First-principles data

## SrCoTeO5 (space group C2/c)
r²SCAN+U results
electrons per atom (filled shells, O 2p): 5.1
band centre from the valence band top (filled shells, O 2p): -3.12 eV

## Y2Ti4In3C3 (space group C2/c)
r²SCAN results
volume: 16.9 Å³/atom